DFT results

r²SCAN predicts that Y substituting for Hf at the (100) twin boundary in monoclinic HfO2 (Hf site at 3.9 Å from the boundary plane, net charge -1, 1 solute/1.10 nm²) (remark: not checked against measurements; no finite-size charge correction) has an E_seg relative to a substitutional site in bulk HfO2 (negative if bound) of 0.00 eV.